We ran ωB97X-D3(BJ) on gaseous cod⁺ (doublet, cation of: 1,5-cyclooctadiene) and found that its r_min(C–C bond) is 1.381 Å, its maximum C-C bond length is 1.546 Å, its shortest C–H bond distance is 1.097 Å and its longest C–H bond length is 1.104 Å.